Simulation summary

## Zr2NiZn3 (space group P63/mmc), (10-10) surface, 13.2 Å film
DFT-HSE06 results
remark: doubtful: it includes the strain energy of another functional's geometry
γ_surf: 1.66 J/m^2

## La2NiS(001) surface (space group Cmcm, no. 63), t_film = 6.2 Å
DFT-r2SCAN results
remark: doubtful: it includes the strain energy of another functional's geometry
γ_surf: 1.03 J/m^2

## Ti2In3 (space group P4/m), (110) surface, 9.5 Å film
DFT-HSE06 results
remark: doubtful: it includes the strain energy of another functional's geometry
γ_surf: 1.37 J/m^2

## InSbSe2(10-10) surface (space group R-3m, no. 166), t_film = 4.8 Å
DFT-r2SCAN results
γ_surf: 0.19 J/m^2

## MoPt3Cu2(110) surface (space group P4/mmm, no. 123), t_film = 11.7 Å
PET-MAD-S 1.6 (machine-learned potential) results
γ_surf: 2.33 J/m^2

## RbNbCl6(11-20) surface (space group R-3m, no. 166), t_film = 19.2 Å
DFT (LDA) results
remark: doubtful: it includes the strain energy of another functional's geometry
γ_surf: 0.06 J/m^2

## Rh5Ni(110) surface (space group P4/mmm, no. 123), t_film = 7.5 Å
DFT-HSE06 results
remark: doubtful: it includes the strain energy of another functional's geometry
γ_surf: 2.77 J/m^2

## Sc6Ge2PTe3(010) surface (space group C2/m, no. 12), t_film = 5.9 Å
DFT-HSE06 results
remark: doubtful: it includes the strain energy of another functional's geometry
γ_surf: 1.32 J/m^2

## SrAuP(11-20) surface (space group P-6m2, no. 187), t_film = 8.5 Å
MS1 results
remark: doubtful: it includes the strain energy of another functional's geometry
γ_surf: 0.77 J/m^2

## Ta4CN3(11-20) surface (space group P-6m2, no. 187), t_film = 4.4 Å
DFT-PBEsol results
γ_surf: 3.40 J/m^2

## Na3Ca2TaO6(001) surface (space group Fddd, no. 70), t_film = 9.8 Å
optB88-vdW results
remark: doubtful: it includes the strain energy of another functional's geometry
γ_surf: 1.25 J/m^2

## La2NiGa6(111) surface (space group Fm-3m, no. 225), t_film = 10.2 Å
DFT-PBEsol results
γ_surf: 1.25 J/m^2

## Zr4GaSnC2(11-20) surface (space group P-6m2, no. 187), t_film = 8.3 Å
DFT-PBEsol results
γ_surf: 2.13 J/m^2

## LaAuIn(010) surface (space group Pnma, no. 62), t_film = 9.6 Å
DFT-HSE06 results
remark: doubtful: it includes the strain energy of another functional's geometry
γ_surf: 0.94 J/m^2

## Y3CoTe(010) surface (space group P2_1/m, no. 11), t_film = 5.8 Å
HISS+SOC results
remark: doubtful: it includes the strain energy of another functional's geometry
γ_surf: 0.94 J/m^2

## CaMgGe(001) surface (space group Pnma, no. 62), t_film = 8.3 Å
DFT-r2SCAN results
γ_surf: 0.88 J/m^2

## AgCu3Al2(11-20) surface (space group P3m1, no. 156), t_film = 4.1 Å
PET-OMAD-S (machine-learned potential) results
γ_surf: 1.47 J/m^2

## Sc4AsS3(100) surface (space group I4/mmm, no. 139), t_film = 13.1 Å
PET-OMAD-S (machine-learned potential) results
γ_surf: 0.64 J/m^2

## InAu2Sb(100) surface (space group Pmmn, no. 59), t_film = 8.7 Å
DFT-PBEsol results
γ_surf: 0.75 J/m^2

## MgGa2GeN4(100) surface (space group I-42m, no. 121), t_film = 9.2 Å
r2SCAN+SOC results
remark: doubtful: it includes the strain energy of another functional's geometry
γ_surf: 3.32 J/m^2

## Al5As3Sb2(100) surface (space group Imm2, no. 44), t_film = 8.3 Å
optPBE-vdW results
remark: doubtful: it includes the strain energy of another functional's geometry
γ_surf: 0.73 J/m^2

## Ta3Si (space group I-4), (110) surface, 14.4 Å film
r2SCAN+SOC results
remark: doubtful: it includes the strain energy of another functional's geometry
γ_surf: 2.56 J/m^2

## PtNi3Al4 (space group I4/mmm), (100) surface, 10.3 Å film
DFT-r2SCAN results
γ_surf: 1.60 J/m^2

## Au6Cu7 (space group R-3m), (10-11) surface, 12.6 Å film
DFT-PBEsol results
γ_surf: 1.32 J/m^2

## FeW3(110) surface (space group Fm-3m, no. 225), t_film = 6.5 Å
rVV10 results
remark: doubtful: it includes the strain energy of another functional's geometry
γ_surf: 3.09 J/m^2

## AlB2-type ScB2(10-11) surface (space group P6/mmm, no. 191), t_film = 4.3 Å
DFT-r2SCAN results
γ_surf: 2.52 J/m^2

## Ta4W5(10-10) surface (space group P-3m1, no. 164), t_film = 7.8 Å
EAM (force field) results
γ_surf: 2.68 J/m^2

## Cs2SnBrI3(100) surface (space group Immm, no. 71), t_film = 8.6 Å
PET-OMat-S (machine-learned potential) results
γ_surf: 0.09 J/m^2

## Ti2AlO5(001) surface (space group Cmcm, no. 63), t_film = 14.5 Å
DFT-PBEsol results
γ_surf: 1.56 J/m^2

## LaIn3Bi2(001) surface (space group C2/c, no. 15), t_film = 4.6 Å
WC results
remark: doubtful: it includes the strain energy of another functional's geometry
γ_surf: 0.58 J/m^2

## Ca2PF(010) surface (space group Pmmn, no. 59), t_film = 8.5 Å
DFT-PBEsol results
γ_surf: 0.78 J/m^2

## TaMn2Ge (space group Fm-3m), (110) surface, 4.2 Å film
r2SCAN+rVV10 results
γ_surf: 1.94 J/m^2